Compound	Space group	System	Method	Nearest-neighbour Ir–Te distance, charge state +2 [angstrom]	off-center displacement of Ir (charge state +2) [angstrom]	Nearest-neighbour Ir–Te distance, charge state 0 [angstrom]	off-center displacement of Ir (charge state 0) [angstrom]	Nearest-neighbour Ir–Te distance, charge state -1 [angstrom]	off-center displacement of Ir (charge state -1) [angstrom]
ordered Mg0.75Cd0.25Te	P-43m	iridium incorporated on the magnesium sublattice, ordered alloy	r2SCAN+rVV10	2.57	0.10	2.67	0.01	2.64	0.31